Computed values

pristine AlAs(001) c(4×4)β, neutral Ga atom on Al's site, 1.28 nm² surface cell
functional: RPBE//r²SCAN+rVV10
remark: r2SCAN+rVV10 missed its lab check
subsurface segregation energy from the ninth to the third atomic plane (negative if favourable): -0.07 eV
ΔE_seg, 9th → 5th atomic layer (< 0 if favourable): -0.01 eV
E_seg (atomic layer 9 → 7, negative = favorable): 0.00 eV